BaZn2SnGe (Imm2) by DFT-HSE06 → density of states within about 0.2 eV of the Fermi energy 0.215 states/eV per atom
titanium disulfide (TiS2) (P4_2/mnm) by r2SCAN+rVV10 → density of states within about 0.2 eV of the Fermi energy 0.081 states/eV per atom